beta-silicon carbide, nitrogen interstitial by DD-RSH-CAM → d_min(N–C), q = +2 1.26 Å, d_min(N–C), q = +1 1.32 Å, d_min(N–C), q = 0 1.38 Å, d_min(N–C), q = -1 1.40 Å